DFT results

formula & symmetry & case & functional & result & measured \\
\hline
LiC$_2$S$_2$ & C2/m, monoclinic & - & DFT-HSE06 & crystal density 1.656 g/cc; average nearest-neighbour interatomic distance 1.744 Å; a-axis length 7.496 Å; cell length b 11.02 Å; unit cell dimension c 4.713 Å; average distance from the S site to the atoms in its nearest-neighbour shell 1.654 Å & - \\
RuNiCuGa & F-43m, cubic & - & DFT-r2SCAN & crystal density 9.885 g/cc; average nearest-neighbour interatomic distance 2.519 Å; a-axis length 5.818 Å; ⟨d⟩ from the Cu site to its 8 NNs 2.519 Å & - \\
ZrGe & Cm, monoclinic & at 3 GPa & DFT-r2SCAN & crystal density 6.928 g/cc; average nearest-neighbour interatomic distance 2.706 Å; ⟨d⟩ from the Zr site to its 4 NNs 2.771 Å & - \\
FeIn & P4/mmm & - & DFT-PBEsol & crystal density 9.220 g/cc; average nearest-neighbour interatomic distance 2.713 Å; a-axis length 3.154 Å; unit cell dimension c 3.089 Å; ⟨d⟩ from the Fe site to its 12 NNs 2.849 Å & - \\
LaAgO$_2$ & P6$_3$/mmc, hexagonal & - & DFT-r2SCAN & crystal density 5.954 g/cc; average nearest-neighbour interatomic distance 2.138 Å; a-axis length 3.820 Å; unit cell dimension c 12.30 Å; ⟨d⟩ from the Ag site to its 2 NNs 2.039 Å & - \\
Zn2HfSiO6 & R3 & - & DFT-r2SCAN & crystal density 7.230 g/cc; average nearest-neighbour interatomic distance 1.859 Å; a-axis length 5.054 Å; unit cell dimension c 13.49 Å; ⟨d⟩ from the Hf site to its 6 NNs 2.083 Å & - \\
CdZn3SeS2Te & Cm & - & DFT-HSE06 & crystal density 4.958 g/cc; average nearest-neighbour interatomic distance 2.461 Å; a-axis length 15.19 Å; cell length b 4.062 Å; unit cell dimension c 7.095 Å; β (conventional cell) 117.6 deg & - \\
Pb4GeTe5 & Immm & - & DFT-HSE06 & crystal density 7.747 g/cc; average nearest-neighbour interatomic distance 3.158 Å; a-axis length 4.517 Å; cell length b 6.422 Å; unit cell dimension c 22.75 Å; ⟨d⟩ from the Ge site to its 6 NNs 3.099 Å & - \\
Hg$_2$Cd$_4$S$_3$Se$_3$ & P3m1, trigonal & - & DFT-HSE06 & crystal density 5.989 g/cc; average nearest-neighbour interatomic distance 2.585 Å; a-axis length 4.262 Å; unit cell dimension c 20.87 Å; ⟨d⟩ from the Cd site to its 4 NNs 2.611 Å & - \\
YSO & Cmce & - & DFT-r2SCAN & crystal density 4.569 g/cc; average nearest-neighbour interatomic distance 2.189 Å; a-axis length 12.41 Å; cell length b 5.668 Å; unit cell dimension c 5.659 Å; ⟨d⟩ from the Y site to its 4 NNs 2.267 Å & - \\
GeSe$_2$ & P4$_1$2$_1$2, tetragonal & - & DFT-HSE06 & crystal density 4.498 g/cc; average nearest-neighbour interatomic distance 2.350 Å; a-axis length 6.247 Å; unit cell dimension c 8.725 Å; ⟨d⟩ from the Se site to its 2 NNs 2.375 Å & GeSe2 (layered, α-GeS2 type, P21/c): density 4.39 g/cm³ \\
SiGe$_5$P$_8$ & Cc, monoclinic & - & DFT-r2SCAN & crystal density 3.500 g/cc; average nearest-neighbour interatomic distance 2.294 Å; a-axis length 9.993 Å; cell length b 16.91 Å; unit cell dimension c 7.175 Å; β (conventional cell) 90.54 deg & - \\
Ti$_2$InN & R-3m, rhombohedral & - & DFT-r2SCAN & crystal density 6.501 g/cc; average nearest-neighbour interatomic distance 2.317 Å; a-axis length 3.067 Å; unit cell dimension c 21.12 Å; shortest distance between indium and a neighbouring atom 2.985 Å & Ti2InN (P63/mmc): density 6.54 g/cm³ (theoretical density from lattice parameters) \\
SrN3I & P21/m & - & DFT-r2SCAN & crystal density 4.125 g/cc; average nearest-neighbour interatomic distance 1.904 Å; a-axis length 5.722 Å; cell length b 4.500 Å; unit cell dimension c 8.160 Å; β (conventional cell) 100.6 deg & - \\
NaAg3ZrSe4 & P-43m & - & DFT-r2SCAN & crystal density 4.971 g/cc; average nearest-neighbour interatomic distance 2.639 Å; a-axis length 6.314 Å; ⟨d⟩ from the Se site to its 5 NNs 2.702 Å & - \\
CsYIn$_2$Br$_6$ & R3, rhombohedral & - & DFT-HSE06 & crystal density 3.622 g/cc; average nearest-neighbour interatomic distance 2.975 Å; a-axis length 8.277 Å; unit cell dimension c 21.58 Å; ⟨d⟩ from the Y site to its 6 NNs 2.813 Å & - \\